Simulation summary

* L12 AuAg<sub>3</sub> [Pm-3m]: r2SCAN cell volume per atom 17.3 Å^3/atom
* CsCl-type iron monosilicide: WC cell volume per atom 10.3 Å^3/atom